crystal & system & method & remark & elastic stiffness C11 [GPa] & elastic stiffness C12 [GPa] & elastic stiffness C13 [GPa] & elastic stiffness C33 [GPa] & elastic stiffness C44 [GPa] \\
\hline
wurtzite Al₀.₇₅Sc₀.₂₅N containing 8.33 at.% yttrium relative to total cations & (0001) film, εxx = εyy = +3%, single SQS cell (Al₃₂Sc₁₂Y₄N₄₈), single ferroelectric domain & DFT (LDA) & not checked against measurements & 270 & 138 & 134 & 143 & 116 \\